Simulation summary

ZnS (zinc sulfide) [F-43m, #216] (in tension along [100], other stresses relaxed) was studied in r²SCAN, where its length of the most stretched Zn–S bond at 12.5% tensile strain equals 2.377 Å, its length of the most stretched Zn–S bond at 15% tensile strain equals 2.389 Å, its length of the most stretched Zn–S bond at 17.5% tensile strain equals 2.403 Å, its length of the most stretched Zn–S bond at 20% tensile strain equals 2.418 Å, its length of the most stretched Zn–S bond at 22.5% tensile strain equals 2.435 Å and its length of the most stretched Zn–S bond at 25% tensile strain equals 2.452 Å.